DFT results

With PBEsol, we obtain for In2SbPS6 (Pmn2_1, no. 31) a lowest zone-center optical phonon frequency (negative if imaginary) of -163.5 cm^-1.
Calculations on Mg2Cd3SeTe4 (R3m, no. 160) with vdW-DF2 yield a CBM effective mass of 0.09 m_0.
Calculations on Ag4SiGeS6 (Cm, no. 8) with vdW-DF3-opt1 yield a calculated band gap E_g of 0.00 eV.
Calculations on MgHgSn2As3P (P1, no. 1) ((001)-plane biaxial strain: +2.25%, cell clamped out of plane) with r²SCAN yield an E(ε) − E(0) of 10.18 meV atom⁻¹ and an avg. in-plane stress (+ = tension) of 2.518 GPa.
Calculations on Mg2PtZn3 (R-3m, no. 166) with PET-OMat-S (machine-learned potential) yield an atomic volume of 16.4 A^3/atom.
With HISS, we obtain for Zn3Si (Pmm2, no. 25) an atomic volume of 15.4 A^3/atom.
Calculations on Pb2VO4 (I4/mmm, no. 139) (keeping the Ba2VO4 lattice) with HSE03 yield a largest local magnetic moment (spin contribution) of 0.849 μB.
With LDA, we obtain for Ba2InO3F (P4/nmm) (+2% biaxial strain in the (001) plane, other dimensions held) a calculated lowest direct bandgap of 2.441 eV.